With scalar-relativistic PBE0, we obtain for an isolated system of one neutral cobalt atom and one neutral antimony atom (lowest electronic state found, relative to the separate atoms) (remark: not checked against measurements) an interatomic potential at 1.3 Å of 40.72 eV, an interatomic potential at 1.4 Å of 26.00 eV, an interatomic potential at 1.5 Å of 16.22 eV, an interatomic potential at 1.6 Å of 9.770 eV, an interatomic potential at 1.8 Å of 2.678 eV and an interatomic potential at 2 Å of -0.225 eV.
With r2SCAN-D4/SMD//B3LYP-D4, we obtain for the aqueous cleavage of the Si-Si bond of Si(OH)3-SiH3 (a cluster model of silicon) by HF2⁻ (no further explicit waters, etchant at 1 mol/L, associative path) (remark: this method missed its lab check; B3LYP-D4 and ωB97M-V disagree, so the saddle may be misplaced; with so few waters the separated reactants lie too high, so the etchant seems too reactive) a ΔG‡ at 25 °C (maximum rise in G from the reactants or any prior minimum) of 51.6 kJ mol⁻¹ and a log10 of the pseudo-first-order Eyring rate constant per bond in s⁻¹ at 25 °C and 1 mol/L etchant of 3.7.
With r²SCAN, we obtain for a Ga atom (bonded to 4 O; 2.73 Å from the defect) at interstitial H (charge -1; as a hydroxyl; nearest metals Zn at 2.4 Å, Zn at 2.4 Å, In at 2.7 Å, In at 2.7 Å and Ga at 2.7 Å) in non-crystalline In–Ga–Zn oxide with [In]:[Ga]:[Zn] = 5:1:3 (remark: such values missed their lab check; a learned potential made the glass; it may ionize in a larger cell; metals trap two of the electrons, and in HSE06 such forms are almost never as stable as charge +1; the sign means little, as η is near 1) a ⁷¹Ga quadrupole coupling constant (C_Q) of 13.9 MHz and an electric field gradient asymmetry parameter of 0.91.
With rev-vdW-DF2, we obtain for HiPr-amd adsorbed on Al/Ni-terminated NiAl(110) (HiPr-amd: N,N'-diisopropylacetamidine) (remark: this method missed its lab check) an adsorption energy E_ads (negative = bound) of -1.40 eV and a formation energy (gas-phase references: CH₄, NH₃, H₂) of 5.29 eV.
With HSE06 on r2SCAN geometries, we obtain for an O atom (bonded to 2 In and 2 Zn; 3.27 Å from the defect) at interstitial H (charge -1; as a hydroxyl; nearest metals Zn at 2.4 Å, In at 2.5 Å, Zn at 2.7 Å, Zn at 2.7 Å and In at 2.9 Å) in non-crystalline In–Ga–Zn oxide with [In]:[Ga]:[Zn] = 2:1:2 (remark: such values missed their lab check; a learned potential made the glass; metals trap two of the electrons, and in HSE06 such forms are almost never as stable as charge +1; includes a lasting rearrangement of the glass) a ¹⁷O C_Q of 1.45 MHz.
Calculations on ZnCl₂ + Si₂H₆ → ZnHCl + SiH₃SiH₂Cl (gas-phase ligand exchange) with ωB97M-V//ωB97X-D3(BJ) yield an Eckart-barrier tunneling enhancement factor at the highest saddle point at 100 °C of 1.1, an Eckart-barrier tunneling enhancement factor at the highest saddle point at 200 °C of 1, an Eckart-barrier tunneling enhancement factor at the highest saddle point at 300 °C of 1 and an Eckart-barrier tunneling enhancement factor at the highest saddle point at 400 °C of 1.
With PBEsol ΔSCF on r2SCAN+rVV10 geometries, we obtain for a surface Si atom (bonded to 3 N, and to C of the adsorbate; 0.2 Å below the adsorbate-free surface's top heavy atom) beside intact adsorbed RuCp2 on clean β-Si₃N₄(0001) slab (coverage 0.67 per nm²) (remark: its lab check passed, but had no case like this; the surface is metastable, as it has a lower form; partly dissociated, with a bond stretched by over 18%) a Si 2p3/2 core-electron binding energy (CEBE) from the adsorbate-free substrate's vacuum level on a scale anchored to one measured line of 106.55 eV and a ΔBE(Si 2p3/2) vs. the substrate peak of -0.18 eV.
With scalar-relativistic r2SCAN, we obtain for an isolated system of one neutral lithium atom and one neutral magnesium atom (lowest electronic state found, the interaction energy over the bare nuclei's repulsion) (remark: not checked against measurements) a φ(r = 0.05 Å) of 0.724, a φ(r = 0.07 Å) of 0.652, a φ(r = 0.1 Å) of 0.561, a φ(r = 0.125 Å) of 0.496, a φ(r = 0.15 Å) of 0.439 and a φ(r = 0.2 Å) of 0.348.
Calculations on the Σ93 (825)[11-2] symmetric tilt grain boundary in fcc Ir with r2SCAN + Landauer transport (remark: this method missed its lab check; may not be converged) yield a RA of 0.653 fΩ m², a mean probability of electron backscattering at the interface of 56.9 % and a ballistic Landauer conductance per unit area of 0.8707 ×10¹⁵ S/m².
With CCSD(T)//ωB97X-D3(BJ), we obtain for the gas-phase dissociative electron attachment e⁻ + TeCl2 → TeCl⁻ + Cl (remark: not checked against measurements) a minimum energy thermochemically required for the reaction at 0 K of 0.18 eV.
Calculations on hexafluoroacetylacetone (enol) adsorbed on hydroxylated monoclinic ZrO2(-111), with 4.5 bridging OH per nm² (coverage 0.75 per nm², reacted: split into C5HO2F6 (on Zr) and H (on O), 1 O-H bond opened) with HSE06-D3//r2SCAN+rVV10 (remark: not checked against measurements; other products may be lower) yield an E_ads for reactive adsorption from the gas phase (negative if exothermic) of -2.03 eV.
With r2SCAN+rVV10, we obtain for wurtzite-type Zn₀.₆₇Mg₀.₃₃O containing Hf at 4.17% of cation sites and charge-balancing cation vacancies at 4.17% of cation sites (stress-free, one quasi-random Zn28Mg16Hf2O48 cell) an effective coordination number of Zn of 4.0, an average first-shell bond length of Zn of 1.970 angstrom, an effective coordination number of Mg of 4.0, an average first-shell bond length of Mg of 1.972 angstrom, an effective coordination number of Hf of 4.7 and an average first-shell bond length of Hf of 2.023 angstrom.
Calculations on the Langmuir–Hinshelwood step cyclo[C(CH(CH₃)₂)CHCHC(CH₂)CHCH](a) + O(a) → cyclo[C(C(CH₃)₂)CHCHC(CH₂)CHCH](a) + OH(a) over Ru(0001) with harmonic transition-state theory on optB88-vdW//rev-vdW-DF2 (remark: the same calculation in rev-vdW-DF2 missed its lab check on barriers) yield a log10(kf/s⁻¹) at 200 °C, per site at unit coverages of -3.4, a log10(kf/s⁻¹) at 300 °C, per site at unit coverages of -0.5, a log10(kf/s⁻¹) at 400 °C, per site at unit coverages of 1.6 and a log10 of the reverse reaction rate per site in s⁻¹ at unit coverages and 300 °C of 4.2.
With r²SCAN, we obtain for H interstitial in 1:3:6 (In:Ga:Zn) amorphous In-Ga-Zn oxide (charge -1, with H bonded to Zn at 1.63 Å, Zn at 1.72 Å, and 2.50 Å from the nearest O) (remark: a learned potential made the glass; this method's wavenumbers just missed their lab check) a top harmonic frequency among the H vibrations of 1620 cm-1 and a Bader net charge on hydrogen of -0.43 e.
Calculations on the H-Mg pair (Hᵢ–Mg_{Hf}) in baddeleyite-type hafnium(IV) oxide (in its lowest form at each charge) with r²SCAN (remark: the pair may not be bound; not checked against measurements) yield an ε(−/3−) − Ev of 3.90 eV, a ∂(ε(-1/-3) − E_VBM)/∂P of 22 meV/GPa and a pressure coefficient of EC − ε(-1/-3) of -16 meV/GPa.
With r2SCAN-D4//ωB97X-D3(BJ), we obtain for electron-attachment-induced H₂O loss from gas-phase AlH₂(OH₂) giving AlH₂⁻ (remark: not checked against measurements) a minimum energy thermochemically required for the reaction at 0 K of -0.27 eV.
Calculations on Zr on Rh's site at the intrinsic stacking fault on (111) in Rh (elemental rhodium) (Fm3̄m) with PBEsol on r2SCAN geometries (remark: not checked against measurements) yield a segregation energy at the site closest to the fault plane (negative = bound) of -0.210 eV.
With r2SCAN+rVV10 with HSE06 band edges, we obtain for Mo at the As position in As₂Se₃ (diarsenic triselenide) (C2/m) (on the 4i site with 6 Se neighbours at a mean 2.68 Å) (remark: less sure for a partly filled d or f shell; this method missed its lab check) an ε(+/0) − Ev of 0.39 eV and an Ec − ε(+/0) of 0.67 eV.
With r²SCAN, we obtain for Au on Si's site next to a vacancy of Si in diamond cubic Si (Fd-3m) (charge -1) (remark: such values missed their lab check; one k-point can split like atoms by about 0.3 eV; the frozen core may make Si's shifts 10 to 20% too large) a mean initial-state Si 2p binding energy shift of 6 atoms at 2.7 Å from the defect centre, relative to the pristine crystal of 0.02 eV, a mean initial-state Si 2p binding energy shift of 8 atoms at 4.0 Å from the defect centre, relative to the pristine crystal of -0.37 eV and a mean initial-state Si 2p binding energy shift of 6 atoms at 4.7 Å from the defect centre, relative to the pristine crystal of -0.13 eV.
Calculations on the aqueous oxidation of the In-P bond of InCl2(H2O)-PH2 (a cluster model of InP) by Br2 (3 further explicit waters, etchant at 1 mol/L, multistep oxidation) with ωB97M-V/SMD//B3LYP-D4 (remark: this method missed its lab check; no saddle was found, so a constrained structure stands in for it; includes the metal's uptake of water; the metal may hold too few waters) yield an electronic energy of the first transition state relative to the separated reactants (P-Br forms and Br-Br breaks) of -43.8 kJ/mol.
With r2SCAN+rVV10//rev-vdW-DF2, we obtain for NH2NH adsorbed on Cu(111) (remark: the same calculation in rev-vdW-DF2 missed its lab check) an E_form using NH₃ gas and H₂ gas as references of 1.23 eV.
With LAK ΔSCF on r2SCAN geometries, we obtain for an O atom (neighbours Ga at 1.87 Å (which has 4 O), Zn at 2.07 Å (3 O), Zn at 2.09 Å (4 O), Zn at 2.14 Å (5 O); 3.24 Å from the defect) at interstitial H (charge -1; as H on metal; nearest metals Zn at 1.7 Å, In at 1.8 Å, Zn at 2.9 Å, Ga at 3.2 Å and In at 3.4 Å) in amorphous InGaZnO4 (cooled at 270 K/ps) (remark: not checked against measurements; a learned potential made the glass; usually not the lowest form at this charge; includes a lasting rearrangement of the glass; without the cell's charged background, about 0.2 eV higher per unit of positive charge) an O 1s core-level shift (CLS) from the mean O binding energy in the pristine film of 0.16 eV.
Calculations on wet-chemical scission of the organosilicate low-k model compound Si(CH₃)₃–OSiH₃ at its Si–O bond by HF combined with H₃PO₄ in aqueous medium (3 further explicit waters, etchant at 1 mol/L, its parts already together, direct path with no adduct) with ωB97M-V/SMD//B3LYP-D4 (remark: this method missed its lab check) yield an Eel(reactant complex) − Eel(separated reactants) of -35.5 kJ mol⁻¹, an electronic energy of the transition state relative to the separated reactants (Si-F forms, Si-O breaks and 4 H transfers) of 36.9 kJ/mol and a relative electronic energy of the product complex (separated reactants set to zero) of -35.1 kJ mol⁻¹.
Calculations on the gas-phase dissociation RhH(PF3) → Rh(PF3) + H with B2GP-PLYP-D3(BJ)//ωB97X-D3(BJ) (remark: not checked against measurements) yield a 0 K bond dissociation energy of 2.72 eV.
With a collision-limit estimate on ωB97M-V//PBE0-D3(BJ) with Lindemann falloff, we obtain for the gas-phase reaction [CH3][N]1[SiH]2[N]([CH3])[C]12[CH3] → [CH3][N]1[Si]2[N]([CH3])[C]12[CH3] + H (remark: not checked against measurements) an upper-limit log10 k (k in s⁻¹) at 300 °C with 100 Pa of N₂ as bath gas of -11.4.
With ωB97X-D3(BJ), we obtain for gaseous CoH(CO)4⁺ (doublet, cation of: tetracarbonylhydridocobalt) a distance between the cobalt and hydrogen atoms of 1.468 angstrom, a shortest distance from the central cobalt atom to a ligand carbon atom of 1.879 angstrom, a longest Co(center)–C(ligand) distance of 1.982 angstrom, a narrowest C–Co–C angle of 97 deg, a maximum bond angle θ(C-Co-C) of 152 deg and a smallest C–Co–H valence angle of 79 deg.
Calculations on an isolated pair of neutral H and Cs atoms (lowest electronic state found, positive if the Cs end is positive) with scalar-relativistic r2SCAN yield a dipole moment at a separation of 0.05 Å of 0.21 D, a dipole moment at a separation of 0.07 Å of 0.06 D, a dipole moment at a separation of 0.1 Å of 0.07 D, a dipole moment at a separation of 0.125 Å of 0.11 D, a dipole moment at a separation of 0.15 Å of 0.09 D and a dipole moment at a separation of 0.2 Å of -0.41 D.
Calculations on an isolated pair of neutral Kr and Sr atoms (lowest electronic state found, spin-unrestricted) with scalar-relativistic r2SCAN yield a ⟨S**2⟩ at r = 1.3 Å of 6.00, a ⟨S**2⟩ at r = 1.4 Å of 0.00, a ⟨S**2⟩ at r = 1.5 Å of 0.00, a ⟨S**2⟩ at r = 1.6 Å of 0.00, a ⟨S**2⟩ at r = 1.8 Å of 0.00 and a ⟨S**2⟩ at r = 2 Å of 0.00.
With HSE06 (relaxed in HSE06), we obtain for an O vacancy in amorphous In-Ga-Zn oxide (In:Ga:Zn = 3:1:2) (mean over sites) (remark: a learned potential made the glass; not checked against measurements; the RPA puts such levels lower in energy; leaves out sites that trap nothing, so probably too deep for the whole film; some of its traps are shallow in r2SCAN, and may ionise in a larger cell) an Ec − ε(2+/0) of -0.29 eV, an Ec − E(+2/0), both charge states taken after any downhill hop of -0.45 eV and an ε(+2/0) referenced downward from E_CBM, both charge states constrained to one site of -0.13 eV.
Calculations on wurtzite AlN ((0001) film at -2% biaxial strain, uniform polarization reversal through the layered hexagonal structure) with r2SCAN+rVV10 yield a half of the polarisation reversal 2P_s along the c-axis of 144.7 μC cm⁻², an average anion displacement relative to the cations of 1.244 angstrom and an effective charge per anion over the polarisation reversal path of -2.92 e.
With r2SCAN+rVV10, we obtain for a 0°-aligned MoSe₂ bilayer undergoing interlayer slip from AbA-BcB to AbA-CaC stacking (at -1% biaxial strain, sites lettered from the bottom, anions in capitals) (remark: this method missed its lab check) a shear soliton width (Frenkel-Kontorova model) of 4.26 nm.
With r2SCAN+rVV10 on r2SCAN geometries, we obtain for a single In impurity atom in a bond-switched amorphous SiO₂ network at ordinary density (charge +3, Fermi level at mid-gap, mean over cells' lowest sites) (remark: not checked against measurements; the glass is a bond-switching model) a formation energy with μ_In = E(bulk In) of 6.89 eV and a solution energy (atomic In reference) of 4.24 eV.